Calculated properties

r2SCAN ΔSCF run on molybdenite (molybdenum disulphide) (space group P63/mmc, no. 194), hydrogen interstitial defect complexed with a substitutional selenium impurity at the sulfur site, 2H polytype, at the measured lattice, charge -1, atom: Se with 3 Mo at 2.52 to 2.53 Å and 7 S at 3.18 to 3.24 Å, part of the defect (remark: such values missed their lab check, which had only other elements) finished: Se 3d core-level binding energy shift relative to substitutional Se on the S site in charge state 0 = -0.16 eV, initial-state term of ΔEB(Se 3d) (reference: Se on the S site, defect charge 0) = -0.13 eV, final-state relaxation contribution to the Se 3d BE shift (reference: Se on the S sublattice at charge 0) = -0.03 eV